{"formula": "gaseous IrCp(C4H6)", "case": "name: (butadiene)(cyclopentadienyl)iridium", "xc": "r²SCAN-D4//ωB97X-D3(BJ)", "remark": "not checked against measurements", "vertical ionization energy [eV]": 7.15, "adiabatic ionization energy [eV]": 6.73}
{"formula": "gaseous Te(vinyl)2", "case": "name: divinyltellurium", "xc": "B2GP-PLYP-D3(BJ)//ωB97X-D3(BJ)", "remark": "not checked against measurements", "vertical ionization energy [eV]": 7.73, "adiabatic ionization energy [eV]": 7.60}
{"formula": "gaseous Al(SiH3)", "case": "name: (silyl)aluminium", "xc": "B2GP-PLYP-D3(BJ)//ωB97X-D3(BJ)", "remark": "not checked against measurements", "vertical ionization energy [eV]": 7.50, "adiabatic ionization energy [eV]": 7.26, "vertical EA [eV]": 0.54, "EA_adiab [eV]": 0.63, "first VDE of the corresponding monoanion [eV]": 0.67}
{"formula": "gaseous TiCl3(OiPr)", "case": "name: trichloro(isopropoxo)titanium", "xc": "r²SCAN-D4//ωB97X-D3(BJ)", "remark": "not checked against measurements", "vertical ionization energy [eV]": 10.24, "vertical EA [eV]": 1.08, "EA_adiab [eV]": 1.75, "first VDE of the corresponding monoanion [eV]": 2.21}
{"formula": "gaseous SiH2(NEtMe)", "case": "name: (ethylmethylamido)dihydridosilicon", "xc": "PBE0-D3(BJ)//ωB97X-D3(BJ)", "remark": "not checked against measurements", "vertical ionization energy [eV]": 7.01, "adiabatic ionization energy [eV]": 6.29, "vertical EA [eV]": 0.26, "EA_adiab [eV]": 1.01, "first VDE of the corresponding monoanion [eV]": 1.80}
{"formula": "gaseous TaS", "case": "name: tantalum monosulfide", "xc": "ωB97M-V//ωB97X-D3(BJ)", "remark": "not checked against measurements; a ground state's spin is unsure", "vertical ionization energy [eV]": 7.65, "adiabatic ionization energy [eV]": 7.63}
{"formula": "gaseous FeF", "case": "name: iron monofluoride", "xc": "ωB97M-V//ωB97X-D3(BJ)", "remark": "not checked against measurements; a ground state's spin is unsure", "vertical ionization energy [eV]": 8.17, "adiabatic ionization energy [eV]": 8.07, "vertical EA [eV]": 1.50, "EA_adiab [eV]": 1.54}
{"formula": "gaseous Mo(OAc)3", "case": "name: tris(acetato)molybdenum", "xc": "r²SCAN-D4//ωB97X-D3(BJ)", "remark": "not checked against measurements", "vertical ionization energy [eV]": 7.77, "adiabatic ionization energy [eV]": 6.96, "EA_adiab [eV]": 0.59, "first VDE of the corresponding monoanion [eV]": 2.83}
{"formula": "gaseous SnO", "case": "name: tin monoxide", "xc": "PBE0-D3(BJ)//ωB97X-D3(BJ)", "remark": "not checked against measurements", "vertical ionization energy [eV]": 9.82, "adiabatic ionization energy [eV]": 9.42, "vertical EA [eV]": 0.65, "EA_adiab [eV]": 0.73, "first VDE of the corresponding monoanion [eV]": 0.76}
{"formula": "gaseous WCl3(OH)", "case": "name: trichloro(hydroxo)tungsten", "xc": "r²SCAN-D4//ωB97X-D3(BJ)", "remark": "not checked against measurements", "vertical ionization energy [eV]": 7.86, "adiabatic ionization energy [eV]": 7.46, "vertical EA [eV]": 0.97, "EA_adiab [eV]": 1.91, "first VDE of the corresponding monoanion [eV]": 2.73}
{"formula": "gaseous BF(OH2)", "case": "name: aquafluoroboron", "xc": "CCSD(T)//ωB97X-D3(BJ)", "remark": "not checked against measurements; the neutral has a lower form", "vertical ionization energy [eV]": 10.67, "adiabatic ionization energy [eV]": 8.15, "adiabatic electron affinity (anion is a weakly bound complex of fragments) [eV]": 2.24}
{"formula": "gaseous InHFCl", "case": "name: chlorofluorohydridoindium", "xc": "ωB97M-V//ωB97X-D3(BJ)", "remark": "not checked against measurements", "vertical ionization energy [eV]": 11.68, "adiabatic ionization energy [eV]": 10.97, "vertical EA [eV]": 0.25, "EA_adiab [eV]": 1.61, "first VDE of the corresponding monoanion [eV]": 2.67}